DFT results

| compound | space group | case | functional | remark | result |
|---|---|---|---|---|---|
| rhombohedral LaGaO3 | R-3c | Cr substituting for Ga, 1 in 8 | r2SCAN+rVV10 | - | total spin moment per cell 3 Bohr magnetons; highest spin magnetic moment among all atomic sites 2.499 Bohr magnetons |
| InGa6P7 | P1, No. 1 | neutral gallium-site vacancy (site 2 of 3), 28-atom supercell | DD-r2SCANH | doubtful | total spin moment per cell 1 Bohr magnetons |
| thortveitite-type Y2Si2O7 | - | substitutional tungsten impurity at the silicon site, substituted fraction x = 1/6 | r2SCAN | - | total spin moment per cell 2 Bohr magnetons; highest spin magnetic moment among all atomic sites 0.901 Bohr magnetons |
| Y8CGe3Te4 | R-3m, No. 166 | neutral tellurium-site vacancy (site 2 of 2), 32-atom supercell | LDA | - | total spin moment per cell 0.000 Bohr magnetons; highest spin magnetic moment among all atomic sites 0.000 Bohr magnetons |
| MnBi2S4 | I41/amd, No. 141 | substitutional cadmium impurity at the bismuth site, substituted fraction x = 1/8 | rMS-RPBEl | doubtful | total spin moment per cell 0.048 Bohr magnetons; highest spin magnetic moment among all atomic sites 4.147 Bohr magnetons |
| ZnCrAlS4 | Imma, No. 74 | substitutional lead impurity at the aluminum site, substituted fraction x = 1/4 | MS-PBEl | doubtful: the moment doesn't fit the electron count, so bands are partly filled on this k-mesh | total spin moment per cell 11.11 Bohr magnetons; highest spin magnetic moment among all atomic sites 2.900 Bohr magnetons |
| La3SO3 | R-3, No. 148 | neutral copper in an interstitial position, 28-atom supercell | PBEsol | doubtful: the moment doesn't fit the electron count, so bands are partly filled on this k-mesh | total spin moment per cell 0.875 Bohr magnetons; highest spin magnetic moment among all atomic sites 0.151 Bohr magnetons |
| Ag3In2GaSe6 | C2, No. 5 | substitutional lead impurity at the indium site (site 1 of 3), substituted fraction x = 1/4 | PBEsol | doubtful | total spin moment per cell 0.336 Bohr magnetons; highest spin magnetic moment among all atomic sites 0.042 Bohr magnetons |
| InNbO4 | Pnc2, No. 30 | neutral indium-on-niobium antisite, 24-atom supercell | r2SCAN | - | total spin moment per cell 2 Bohr magnetons; highest spin magnetic moment among all atomic sites 0.673 Bohr magnetons |
| KCu2NbSe4 | Pm, No. 6 | substitutional cadmium impurity at the copper site (site 2 of 2), substituted fraction x = 1/8 | mBEEF | - | total spin moment per cell 1 Bohr magnetons; highest spin magnetic moment among all atomic sites 0.630 Bohr magnetons |
| Ba6PtS5 | C2/m | neutral Ba vacancy (site 2 of 2), 36-atom cell | r2SCAN | - | total spin moment per cell 2 Bohr magnetons; highest spin magnetic moment among all atomic sites 0.620 Bohr magnetons |
| Cd3Se2Te | P31m, No. 157 | substitutional antimony impurity at the cadmium site (next to 4 Se), substituted fraction x = 1/18 | MGGAC | - | total spin moment per cell 0.995 Bohr magnetons; highest spin magnetic moment among all atomic sites 0.348 Bohr magnetons |
| kesterite Cu2ZnGeS4 | I-4 | Se substituting for Cu (site 2 of 2), 1 in 8 | vdW-DF2 | - | total spin moment per cell 0.991 Bohr magnetons; highest spin magnetic moment among all atomic sites 0.270 Bohr magnetons |
| Ruddlesden-Popper Ba2SnO4 | - | substitutional rhodium impurity at the tin site, substituted fraction x = 1/5 | r2SCAN | - | total spin moment per cell 1 Bohr magnetons; highest spin magnetic moment among all atomic sites 0.541 Bohr magnetons |
| gahnite (ZnAl2O4) | - | substitutional vanadium impurity at the aluminum site, substituted fraction x = 1/8 | r2SCAN | - | total spin moment per cell 2 Bohr magnetons; highest spin magnetic moment among all atomic sites 1.634 Bohr magnetons |
| LiF | I4/mmm | O substituting for F, under -1.6% of biaxial strain in the (001) plane, 25% O | PBEsol | - | total spin moment per cell 1 Bohr magnetons; highest spin magnetic moment among all atomic sites 0.679 Bohr magnetons |